At the DD-PBE0 on HSE06 geometries level, a substitutional Cr dopant in diamond-cubic germanium (space group #227) (at the measured lattice, charge -1, spin 3/2, about C3v symmetry, nucleus: Ge with 3 Ge at 2.43 Å and 1 Cr at 2.45 Å, 2.45 Å from the atom with the most spin) (remark: may be spin-contaminated; sensitive to the k-mesh; the isotropic part lacks core polarization) shows an isotropic ⁷³Ge hyperfine coupling a of 11.2 MHz and an axial ⁷³Ge hyperfine coupling b (A∥ = a + 2b) of 0.55 MHz.

At the DD-PBE0 on HSE06 geometries level, B on Al's site next to Ge on Al's site in wurtzite AlN (space group P63mc) (charge 0, spin 1/2, about C1 symmetry, nucleus: Ge with 4 N at 1.95 to 2.08 Å, part of the defect and with the most spin) (remark: this charge is never the stable one; the isotropic part lacks core polarization) shows an isotropic ⁷³Ge hyperfine coupling a of -574 MHz and an axial ⁷³Ge hyperfine coupling b (A∥ = a + 2b) of -8.66 MHz.

At the PBEsol on HSE06 geometries level, a Mo substitutional on Ge in argutite (germanium dioxide) (charge +1, spin 1/2, about D2h symmetry, nucleus: Ge with 6 O at 1.85 to 1.92 Å, 2.94 Å from the atom with the most spin, mean of 2 alike) (remark: the isotropic part lacks core polarization) shows an isotropic ⁷³Ge hyperfine coupling a of -63.6 MHz and an axial ⁷³Ge hyperfine coupling b (A∥ = a + 2b) of -0.96 MHz.

According to hybrid DFT (HSE06), interstitial Cr in zinc-blende SiGe (space group F-43m) (an ordered alloy, charge +1, spin 5/2, about Td symmetry, nucleus: Ge with 4 Si at 2.39 to 2.40 Å, 4.9 Å from the atom with the most spin, mean of 4 alike) (remark: the isotropic part lacks core polarization) has an isotropic ⁷³Ge hyperfine coupling a of -1.98 MHz and an axial ⁷³Ge hyperfine coupling b (A∥ = a + 2b) of -0.07 MHz.